Within r2SCAN, an O atom (bonded to 2 Ga and 1 Zn at 1.82 to 1.97 Å) in amorphous indium gallium zinc oxide with an atomic ratio of In:Ga:Zn = 1:4:1 (non-defective cell, melt-quench realization 2) (remark: such values missed their lab check; a learned potential made the glass) is found to have an oxygen-17 quadrupolar coupling C_Q of 4.96 MHz and an asymmetry η_Q of the quadrupole coupling tensor of 0.08.
Within transition-state theory on r²SCAN+rVV10, the reaction Si-N + HBr → Si-Br + H-N of one molecule with one Si-N bond in amorphous Si36N22C28H54 (SiCN:H, [H] = 39 at.%) (at one 1.77 Å bond picked for a low transition state, with the attacked Si bonded to 1 H, 1 N and 2 C, and the leaving N to 1 H and 2 Si at angles of 114° and 121° to the bond) (remark: not checked against measurements; the glass is a bond-switching model; the highest of 2 saddles; no tunnelling or back reaction) is found to have a base-10 logarithm of the ZPE-inclusive rate prefactor in s⁻¹ at 900 °C of 10.6.
the gas-phase dissociative electron attachment e⁻ + SnCl → Sn⁻ + Cl was studied in PBE0-D3(BJ)//ωB97X-D3(BJ) (remark: not checked against measurements), where its thermochemical onset at 0 K equals 2.64 eV.
Within HSE06, Y,Gd-codoped m-Hf0.5Zr0.5O2 (P21/c), 6.25% Y and 6.25% Gd per cation site, compensating V_O on 3.12% of O sites (stress-free, Hf14Zr14Y2Gd2O62 SQS supercell, one configuration) (remark: not checked against measurements) is found to have a mean high-frequency relative permittivity of 4.27.
Within r²SCAN+rVV10, a surface Ir atom (bonded to 9 Ir, and to Cl of the adsorbate; level with the adsorbate-free surface's top heavy atom; one of 4 alike) beside reacted Si2Cl6 (split into Cl2Si (on Ir), Cl3Si (on Ir) and Cl (on Ir)) on adsorbate-free Ir(111) (areal coverage of 0.98 per square nanometer) (remark: other products may be lower) is found to have a minimum Ir–Ir bond length of 2.63 Å, a longest Ir–Ir bond length of 2.79 Å and a bond length between surface Ir and adsorbate Cl of 2.49 Å.
Within HSE06 on r²SCAN geometries, an In atom (bonded to 6 O; 2.65 Å from the defect) at an O vacancy holding one H (charge +1; as H on metal; the missing O was bonded to 1 In and 2 Ga; nearest metals Ga at 2.1 Å, Ga at 2.4 Å, In at 2.7 Å, Zn at 3.2 Å and Zn at 3.2 Å) in amorphous indium gallium zinc oxide with an atomic ratio of In:Ga:Zn = 2:1:2 (remark: such values missed their lab check, which had only other elements; a learned potential made the glass) is found to have an indium-115 quadrupolar coupling C_Q of -277 MHz.
Within DD-PBE0, substitutional N at the O site in amorphous InGaZnO4 quenched at 270 K/ps (where the host O had bonds of 1.89 Å to Ga and 2.04, 2.04 and 2.10 Å to Zn, Fermi level at the bottom of the conduction band, with respect to 1/2 N2 and 1/2 O2) (remark: a learned potential made the glass; not checked against measurements, and a related check on crystals missed; a single hole may be bound too weakly; one site in one model; may include the glass's own relaxation) is found to have a formation energy of the defect in the 0 charge state of 4.98 eV.
Within transition-state theory on rev-vdW-DF2//r²SCAN+rVV10, the reaction Ru(C6H6)(chd) → Ru(chd)* + C6H6* (Ru(C6H6)(chd) = (benzene)(1,3-cyclohexadiene)ruthenium) at a full inhibitor layer of acetylacetone (enol) (bound by Hacac → C5H7O2* + ½ H2; 2.5 per nm²) on clean ruthenium (0001) surface (A = 1.57 nm², P = 10 Pa) (remark: not checked against measurements; an upper limit; from a constrained structure, not a true saddle; the final products' energy is unknown; the inhibitors move aside, over an unknown barrier; the true top may be higher; with estimated vibrations) is found to have a log10(r_net / s⁻¹) per site at 150 °C, competing reactions neglected of -22.7, a log10(r_net / s⁻¹) per site at 250 °C, competing reactions neglected of -18.8 and a log10(r_net / s⁻¹) per site at 350 °C, competing reactions neglected of -16.1.